| formula | symmetry | method | result |
|---|---|---|---|
| Cu3Ru4O12 | No. 204 | r2SCAN | Js 0.41 T; spin polarisation at the Fermi level -97 % |
| Ba(O2)2 | No. 14 | r2SCAN | Js 0.27 T |
| Nb15MoO41 | C2 | r2SCAN | Js 0.015 T; spin polarisation at the Fermi level -71 % |
| K2V3Br8 | C2/m | r2SCAN+U+rVV10 | Js 0.089 T |
| kagome FeSn | No. 191 | r2SCAN | Js 0.76 T; spin polarisation at the Fermi level 7 % |
| ScPuS3 | No. 62 | r2SCAN | Js 0.53 T |
| Mn2Ni9Te | No. 123 | r2SCAN | Js 1.03 T; spin polarisation at the Fermi level -26 % |
| NbMo4Cr | No. 123 | r2SCAN | Js 0.087 T; spin polarisation at the Fermi level -11 % |
| RbCuUS3 | No. 63 | r2SCAN | Js 0.15 T |
| NiMn5O12 | No. 12 | r2SCAN+U+rVV10 | Js 0.94 T |
| K2NpCl6 | No. 12 | r2SCAN+rVV10 | Js 0.13 T |
| CaLaOsO6 | P312 | r2SCAN | Js 0.089 T; spin polarisation at the Fermi level 100 % |
| Ni9RuGa2 | No. 123 | r2SCAN | Js 0.51 T; spin polarisation at the Fermi level -41 % |
| CsCaTiBr6 | No. 5 | r2SCAN+U+rVV10 | Js 0.034 T |
| CoTi2S4 | Fd-3m | r2SCAN | Js 0.092 T; spin polarisation at the Fermi level -97 % |
| double perovskite LiLa2MoO6 | - | r2SCAN+U | Js 0.092 T |
| Ta4Cr2C3P3 | No. 15 | r2SCAN | Js 0.34 T; spin polarisation at the Fermi level 36 % |
| Ba2CuMnAl2F14 | No. 15 | r2SCAN+U | Js 0.18 T |
| K2FeNp3O12 | P-1 | r2SCAN+U | Js 0.26 T |
| K2MnVBr6 | P21/c | r2SCAN+U+rVV10 | Js 0.33 T |
| TaP2O7 | P21 | r2SCAN | Js 0.083 T |
| Fe2PdPt | Cmmm | r2SCAN | Js 1.50 T; spin polarisation at the Fermi level -61 % |
| AgPbPuCl6 | No. 102 | r2SCAN+U | Js 0.21 T |
| Sr3Al2TiO9 | No. 164 | r2SCAN | Js 0.14 T; spin polarisation at the Fermi level -83 % |